Computed values

According to HSE06 band edges on the r2SCAN+rVV10 line-up, a wurtzite-phase Al₀.₆₇Sc₀.₃₃N (0001) layer between two grounded Ti-terminated TiN (111) contacts (8 cation planes thick, ordered alloy with zigzag chains of the rarer cation, rock-salt TiN strained to fit the film, abrupt single-domain model, with 1/3 H added for each outermost cation at its top interface, polarized away from the top interface) (remark: this method missed its lab check; the electrode is strained by up to 5.6%) has an electron SBH at the interface on the tail side of the polarization vector of 1.10 eV, an electron barrier Φ_e at the interface with positive bound polarization charge of 2.13 eV, a hole barrier Φ_h at the interface with negative bound polarization charge of 3.23 eV and a p-type Schottky barrier with polarisation pointing towards the interface of 2.20 eV.